DFT results

formula, symmetry, system, theory, remark, result
Hf2NbIn (100), P4/mmm, "terminated by half a layer of Hf, with NbIn beneath", r2SCAN, -, outward displacement of the outermost Hf atoms relative to the slab centre -0.31 angstrom
CuAu-I ordered In0.5Ga0.5As, -, "pair made of substitutional Sn on the In site and H at an interstitial site, compositionally ordered alloy", r2SCAN, -, metastable donor level (+/0) above Ev -0.08 eV
BiInTe (101), Pnma, "Te-terminated, with InTe beneath, from the bulk band edges", HSE06, -, ionisation energy 5.32 eV
Al2O3, -, "Sn migration by the interstitial mechanism, corundum, charge 0", CCSD(T) embedded in RPA+, "In r2SCAN a form with the displaced host atom further from the guest, or the host further rearranged, lies up to 0.4 eV below the lowest compact form; this method missed its lab check", 3D migration barrier 2.16 eV
PbSnTe2 (10-14), R-3m, "PbSnTe2-terminated, with PbSnTe2 beneath", r²SCAN+rVV10, -, outward displacement of the outermost Te atoms relative to the slab centre -0.01 angstrom; outward displacement of the outermost Sn atoms relative to the slab centre -0.17 angstrom; outward displacement of the outermost Pb atoms relative to the slab centre -0.16 angstrom
Tm6UO12, R-3, Zr on Tm's site, r²SCAN with HSE06 band edges, "further charges may be stable; Its formation energy is below zero at every Fermi level, so either the crystal takes up this defect in bulk, or a competing phase that would limit it isn't listed", zero-phonon line energy E_ZPL for capture of a hole by the defect with charge 0 2.68 eV; lattice relaxation energy for hole capture by the 0 charge state 0.68 eV; average phonon energy ⟨ħω⟩ for hole trapping at a defect of charge 0 76 meV; lower bound on the electron–phonon coupling strength (Huang–Rhys S) for hole capture at defect charge 0 8.9; classical barrier for nonradiative hole capture in charge state 0 1.48 eV; photoluminescence peak energy for radiative recombination of a valence-band hole with the defect in charge state 0 2.00 eV
Fe0.5Mn0.5Pd, P4/mmm, random alloy, r2SCAN, -, mean separation between nearest-neighbor iron atoms 2.72 angstrom; average nearest-neighbor distance d(Fe–Mn) 2.89 angstrom; average nearest-neighbor distance d(Fe–Pd) 2.69 angstrom; mean separation between nearest-neighbor manganese atoms 2.92 angstrom; average nearest-neighbor distance d(Mn–Pd) 2.68 angstrom
Ni3Sb4O6F6, I-43m, -, r²SCAN+U, -, formation energy from the elements -1.90 eV per atom
La5Sn3, P63/mcm, "(10-10) surface, ending in Sn over La", r2SCAN, -, local magnetic moment of the topmost La atoms 0.34 Bohr magnetons
α-quartz germania, P3_121, substitutional Mg on the Ge site, HSE06, the host may rearrange around Mg_Ge(+1); another spin is within 0.1 eV, defect magnetic moment μ in the q = +1 state 3 Bohr magnetons
La2WO6, Pmn21, "N on O's site, site 2a at 0 0.45 0.54", HSE06, -, triple donor level (3+/2+) above Ev 1.02 eV; triple donor level (3+/2+) below Ec 3.32 eV
Sc4Ir3Zn, R-3m, "(01-12) surface, ending in half a plane of IrZn over 2 Sc", r2SCAN, -, electron work function 3.49 eV
NaCuZrS3, Cmcm, "substitutional F on the S site, 8f site at (0, 0.37, 0.56)", HSE06, further charges may be stable, donor level (+/0) above Ev 1.39 eV; donor level (+/0) below Ec 0.01 eV
Pb2O3 (lead sesquioxide), P2_1/c, "neutral O vacancy defect, Wyckoff 4e, x = 0.37, y = 0.13, z = 0.76, oxygen-rich growth conditions", r2SCAN, -, unrelaxed formation energy E_f 2.46 eV; change in net magnetic moment 0.0 Bohr magnetons
Ba2Bi2O7, Imma, "Ba antisite on the Bi site, Wyckoff 4d, x = 0.25, y = 0.25, z = 0.75", r²SCAN with HSE06 band edges, -, unpaired electron number in the q = +1 state 2; unpaired electron number in the q = 0 state 1
bixbyite indium(III) oxide, -, pair made of substitutional C on the O site and substitutional W on the In site, r2SCAN, C_O–W_In(+7) has rearranged away from the named sites; the host may rearrange around C_O–W_In(+7); C_O–W_In(+7) may not be converged; C_O–W_In(+6) has rearranged away from the named sites; the host may rearrange around C_O–W_In(+6); C_O–W_In(+6) may not be converged; a level of C_O–W_In may be missing, transition level (7+/6+) above Ev 0.28 eV